Simulation summary

Q: What does r2SCAN give for tetragonal BePt₄S₅ (space group P4₂/m)?
A: The formation energy is -0.55 eV atom⁻¹.

Q: What does Boltzmann equation in r2SCAN+rVV10 give for monoclinic Cu₂CdSnTe₃S (space group Cm)?
A: The relative coherence contribution to the lattice thermal conductivity at 300 K (BTE, r2SCAN) is 1.82 %, the anisotropy factor κ_lat(max)/κ_lat(min) at T = 300 K from the BTE with the r2SCAN meta-GGA is 1.34, the worst-direction phonon thermal conductivity k_ph at 300 K (Boltzmann transport, r2SCAN) is 3.30 W m-1 K-1, the average phonon broadening relative to mode frequency at 300 K from the BTE with the r2SCAN functional is 2.14 % and the average κ_lat (r2SCAN+vdW, 300 K) is 3.9 W m-1 K-1.

Task: estimate the r2SCAN result for cubic LiZn₂Ge (space group Fm-3m).
Answer: root mean square Fermi velocity 10.36 10⁵ m/s, a-axis plasma energy ħω_p 8.07 eV, Drude plasma frequency for E ∥ b 8.07 eV and c-axis plasma frequency 8.07 eV

Q: What does r2SCAN give for monoclinic MgGaSiAs₃ (space group Cc) (carriers: holes, per-atom: 0.1)?
A: The superconducting critical temperature T_c at a hole concentration of 0.1 per atom in r2SCAN is 5.9 K, the superconducting T_c from an anisotropic r2SCAN calculation at a hole concentration of 0.1 per atom is 6.3 K, the λ (r2SCAN, 0.1 holes/atom) is 0.78 and the ω_log (r2SCAN, 0.1 holes/atom) is 12.7 meV.

Q: What does r2SCAN+D4 give for molybdenite (molybdenum disulfide) (space group P6₃/mmc)?
A: The formation energy is -1.00 eV atom⁻¹.
Experimentally, it has a formation enthalpy of -276.1 kJ/mol (single crystal, 298 K).

Q: What does r2SCAN+rVV10 give for orthorhombic Y₂Bi₁₂O₁₄(TeO₃)₄Te₂S (space group Fmm2)?
A: The G-modulus is 32 GPa and the Young modulus is 79 GPa.

Task: estimate the r2SCAN result for orthorhombic Cs₂PbSnBi₂ (space group P2₁2₁2₁).
Answer: volume 48.4 Å^3/atom

Task: estimate the r2SCAN result for triclinic Sc₆Si₁₀O₂₉ (space group P-1).
Answer: formation energy -3.30 eV atom⁻¹

Q: What does r2SCAN+rVV10 give for monoclinic Nb₂NiTe₆ (space group C2/m)?
A: The crystallographic density D_x is 7.15 g/cc, the formation energy ΔE_cp relative to the most competing phases is 32 meV atom⁻¹, the cohesive energy is 4.14 eV atom⁻¹ and the DOS(E_F) is 0.39 per eV per atom.

Task: estimate the r2SCAN result for orthorhombic VCoB₃ (space group Cmcm).
Answer: crystallographic density D_x 6.14 g/cc, formation energy ΔE_cp relative to the most competing phases -4 meV atom⁻¹, cohesive energy 6.19 eV atom⁻¹ and DOS(E_F) 0.34 per eV per atom

Task: estimate the r2SCAN+rVV10 result for BaSr2CaSnSeS4 (space group Cmc21).
Answer: formation energy -2.01 eV atom⁻¹

Q: What does PBE0 give for SrCa5O6 (space group C2/m)?
A: The ε_∞ is 3.34, the minimum optical phonon frequency at q = 0 is 152 cm^-1 and the maximum phonon frequency ω_max at Γ (with NAC) is 557 cm^-1.